DFT results

h-BN (space group P6<sub>3</sub>/mmc), (0001)-plane biaxial strain: -2.4%; DFT-LDA; energy relative to the unstrained cell 39.60 meV/atom; mean in-plane stress, positive in tension -31.29 GPa
monoclinic SnSi<sub>3</sub> (space group Cm), (001)-plane biaxial strain: +1.5%; SevenNet-0 (machine-learned potential); energy relative to the unstrained cell 3.579 meV/atom; mean in-plane stress, positive in tension 1.608 GPa
trigonal Sn<sub>3</sub>GeS<sub>2</sub>Se<sub>6</sub> (space group P3m1), -1.2% uniaxial strain parallel to [1-100]; rVV10; energy relative to the unstrained cell 0.946 meV/atom; uniaxial stress, positive in tension -1.000 GPa
antimonselite (Sb<sub>2</sub>Se<sub>3</sub>), -1% uniaxial strain parallel to [001]; MACE-MPA-0+D3(BJ) (machine-learned potential); energy relative to the unstrained cell 0.302 meV/atom; uniaxial stress, positive in tension -0.355 GPa